DFT results

When the gas-phase dissociative ionization e⁻ + MoO(NMe2)2 → Mo(NMe2)2 + O⁺ + 2 e⁻ is calculated with B2GP-PLYP-D3(BJ)//ωB97X-D3(BJ) (remark: not checked against measurements), the thermochemical threshold energy at 0 K is 20.73 eV.

We ran optB88-vdW//rev-vdW-DF2 on the reaction CH3CH(CH3)NCHCHNH* → CH3CH(CH3)NCHCHN* + H* on Ni/Si-terminated NiSi(111) (remark: not checked against measurements; the surface itself rearranges) and found that its reaction energy (each species adsorbed separately) is 0.02 eV.